Calculated properties

Sr$_{2}$LaMg$_{3}$Pd$_{6}$Hg$_{3}$ (F222) by HSE06 (remark: doubtful: it includes the strain energy of another functional's geometry) → mixing enthalpy with respect to I$\bar{4}$m2 SrMgPd$_{2}$Hg and I$\bar{4}$m2 LaMgPd$_{2}$Hg 5.970 meV atom⁻¹
SrLa$_{2}$Mg$_{3}$Pd$_{6}$Hg$_{3}$ (F222) by AM05 (remark: doubtful: it includes the strain energy of another functional's geometry) → mixing enthalpy with respect to I$\bar{4}$m2 SrMgPd$_{2}$Hg and I$\bar{4}$m2 LaMgPd$_{2}$Hg 4.858 meV atom⁻¹